| Crystal | Symmetry | Case | Functional | Remark | Result |
|---|---|---|---|---|---|
| Mo1 W1 Zr1 | Imma | (1 0 1) facet, terminated by half a layer of Mo over Zr | r²SCAN | - | displacement of surface molybdenum atoms away from the middle of the slab -0.28 Å |
| Ba4 N4 Zr1 | P-1 | (0 0 1) facet, terminated by Ba over BaN2 | r²SCAN | The ionisation energy lies outside the usual range, so it may be wrong | displacement of surface barium atoms away from the middle of the slab 0.00 Å |
| CaV2O6 (calcium metavanadate) | C2/m | (2 0 -1) facet, terminated by O over V | r²SCAN | - | displacement of surface oxygen atoms away from the middle of the slab -0.06 Å |
| Heusler YPd2Bi | - | (1 0 0) facet, terminated by half a layer of Pd over YBi | r²SCAN | - | displacement of surface palladium atoms away from the middle of the slab -0.49 Å |